| Compound | System | Functional | Remark | Result |
|---|---|---|---|---|
| amorphous SiO<sub>2</sub> film surface with an areal OH density of 4.1/nm² | reaction C11H19O2* + H* → Hthd at a full inhibitor layer of 2,2,6,6-tetramethyl-3,5-heptanedione (enol) (bound by Hthd + OH* → C11H19O2* + H2O; 1.4 per nm²), surface cell area 1.45 nm² | r2SCAN+rVV10 | one patch of a glass that a learned potential made; the reference surface relaxed to a lower form; the slab has a lower form | product-state length of the newly formed O–Si bond 1.70 Å |
| a-Si<sub>3</sub>N<sub>4</sub> with 4.3 NH<sub>2</sub>/nm² and 4.3 NH/nm² | reaction PhCOOH → C7H5O2* + H* (PhCOOH = benzoic acid), surface cell area 1.16 nm² | r2SCAN+rVV10 | its edge-sharing tetrahedra may be unusually reactive; one patch of a glass that a learned potential made; the slab has a lower form | product-state length of the newly formed O–Si bond 1.83 Å; product-state length of the newly formed H–N bond 1.04 Å |
| otherwise hydrogen-covered silicon (110) surface | reaction H2O(g) → OH* + H* (dissociative adsorption) at two top atoms that surface each other across a trough (bare Si and bare Si), 1.25 nm² supercell | r2SCAN+rVV10 | - | bond distance of the new O-Si bond in the product state 1.67 Å; bond distance of the new H-Si bond in the product state 1.49 Å |